Computed values

RPBE predicts that O at the 22° (10 -9 -1 7)/(5 -11 6 7) asymmetric GB in hcp Ru (putative ground state, 3.37 solutes/nm²) (remark: not checked against measurements; a lower structure may exist) has an average E_seg per solute atom with respect to the preferred site in bulk Ru, negative if bound of -2.36 eV.
r²SCAN gives H_i-Sn_Hf in baddeleyite-type HfO2 (charge state +1, C1 symmetry) a bond length r(H–O) in the defect centre of 0.978 Å, a H···A distance (A = nearest acceptor faced by the defect H, here O) of 1.983 Å and a net integrated spin magnetization of 0 μB.
PBE0-D3(BJ)/SMD//B3LYP-D4 predicts that the aqueous cleavage of the Nb-N bond of NbO(OH)2-NHNbO(OH)2 (a cluster model of the oxidised surface of a nitride of Nb) by H3PO4 (3 further explicit waters, etchant at 1 mol/L, a path on which the metal first binds the new group) (remark: this method missed its lab check; the change with temperature is unreliable; another path, with a much lower barrier, may be taken instead; the metal has fewer neighbors than in many solids, so may react far more easily than its film; the metal may hold too few waters; ωB97M-V's barriers on metals are below measured ones; forms with a further bridge, which can be much lower, were left out) has a log10 of the per-bond transition state theory rate in s⁻¹ at 80 °C in 1 M etchant of 8.4 and a log10 of the per-bond transition state theory rate in s⁻¹ at 160 °C in 1 M etchant of 9.2.
GGA-PBEsol predicts that the band of the Ga-Cl stretch of Cl bonded to Ga (mixed with the motion of the slab's own bonds; 3 modes per cell) on GaN(0001), with three Cl for every four top Ga atoms (1.0 nm² cell) (remark: not checked against measurements; the slab has an unscreened polarization field; less sure, as it couples to atoms that were held; rough, from few k-points) has a per-cell infrared absorption intensity summed over x and y in the surface plane of 16 km/mol.
LAK on r2SCAN geometries gives the O atom (of those within 4 Å) whose 1s level changes most at an O vacancy (charge 0) in a-InGaZnO (In:Ga:Zn = 2:1:1) (remark: such values missed their lab check; a learned potential made the glass; some sites may ionize in a larger cell; some sites include a lasting rearrangement of the glass) an average absolute ¹⁷O quadrupole coupling constant C_Q for 27 sites of 3.11 MHz, a minimum magnitude of the ¹⁷O quadrupolar coupling constant C_Q over 27 sites of 1.63 MHz, an upper end of the range of ¹⁷O C_Q magnitudes across 27 sites of 5.51 MHz, a 1σ width of the distribution of oxygen-17 quadrupolar coupling (C_Q) magnitudes over 27 sites of 1.17 MHz, a ¹⁷O NMR quadrupolar coupling magnitude abs(C_Q), averaged over the 4 sites with 2 O–In and 1 O–Ga bonds each of 3.68 MHz and a size of the quadrupole coupling C_Q of ¹⁷O (mean over the 5 sites where it's bonded to 2 In, 1 Ga and 1 Zn) of 2.72 MHz.
HSE06 + Boltzmann transport with a constant relaxation time gives Pd2Zn (Pnma) (r2SCAN structure, axes b < a < c) (remark: the same calculation in r2SCAN missed its lab check on Hall coefficients for a constant mean free path) a low-field ordinary Hall constant at 295 K for a field applied along the a direction (positive if hole-like) of -4.54 ×10⁻¹⁰ m³/C, a weak-field ordinary Hall coefficient at 295 K with the magnetic field along the b axis of -0.964 ×10⁻¹⁰ m³/C, a low-field ordinary Hall coeff. (295 K, B ∥ c, n-type negative) of 0.324 ×10⁻¹⁰ m³/C and a direction-averaged initial slope dρ_H/dB of the ordinary Hall resistivity at 295 K (negative if electron-like) of -1.73 ×10⁻¹⁰ m³/C.
r2SCAN+rVV10 predicts that the reaction AlCl3 → AlCl2* + Cl* (dissociative adsorption) on Ir(111) clean surface (1.02 nm² simulation cell) has a net Bader charge of the reacting Ir atom at the saddle point of -0.24 e, a net Bader charge of the reacting Al atom at the saddle point of 2.35 e and a net Bader charge of the reacting Cl atom at the saddle point of -0.48 e.
r2SCAN+rVV10 predicts that one He atom in SiO2 (amorphous, low density) (saddle-point configuration at one amorphous cell's bottleneck, nearest atom 3.31 Å from the bottleneck center in the gas-free matrix, minimum penetrant–matrix distance He–O 3.30 Å) (remark: the glass is a bond-switching model; the top is approximate, as no saddle converged) has a net charge on the He atom by Bader partitioning of 0.00 e, a maximum host-atom displacement of 0.01 Å and a glass strain energy of 0.00 eV.
r2SCAN+rVV10 gives polar orthorhombic (Pca21) ZrO2 with Ga on 6.25% of the cation sites and Ta on 6.25% of the cation sites (stress-free, one quasi-random Zr28Ga2Ta2O64 cell, uniform polarization reversal with oxygen crossing the cation planes, through Pbcm) a volume per cation at the transition state of 32.65 Å3 and a theoretical band gap (at the transition state) of 4.2 eV.
r²SCAN gives an O atom (bonded to 4 In at 2.06 to 2.28 Å) in In2O3 (amorphous) (non-defective cell, melt-quench realization 4) (remark: such values missed their lab check; a learned potential made the glass) a ¹⁷O quadrupole coupling constant (C_Q) of -2.54 MHz and a η (EFG) of 0.87.
transition-state theory on optB88-vdW//r2SCAN+rVV10 gives the reaction O-H* + MoO2Cl2 → O-MoO2Cl* + HCl at a full inhibitor layer of CF3COOH (bound by CF3COOH + OH* → C2O2F3* + H2O; 3.6 per nm²) on amorphous Al2O3 with 7.2 OH per nm² (1.11 nm² cell, gas at 10 Pa) (remark: not checked against measurements; an unconfirmed saddle; one patch of a glass that a learned potential made; the slab has a lower form; with estimated vibrations) an Arrhenius activation energy of the surface reaction starting from the adsorbed state at 400 °C of 1.47 eV, a log10(k/s⁻¹) from the adsorbed state at 400 °C of 2.2 and a log10 of the reaction probability at 400 °C of -9.6.
r2SCAN on HSE06 geometries predicts that a Pd_Si center in diamond cubic Si (charge +1, spin 1/2, about C3v symmetry, nucleus: Pd with 4 Si at 2.38 to 2.40 Å, part of the defect, 2.4 Å from the atom with the most spin) (remark: transition-metal guests' couplings missed their lab check; the orbital term is left out, and may be large) has a Pd-105 anisotropic hf coupling b (A_parallel = a_iso + 2b) of -22.2 MHz.